Within r2SCAN, Y<sub>2</sub>SiTe [R-3m] is found to have a calculated electronic band gap of 0.00 eV.